PET-MAD-S 1.6 (machine-learned potential) run on CdInGaSe₂Te₂ (space group C2, no. 5), pressure: 2 GPa finished: volume = 30 Å³/atom
DD-PBE0 run on α-bismuth iron oxide, -1% uniaxial deformation along [0001] finished: calculated band gap = 2.0 eV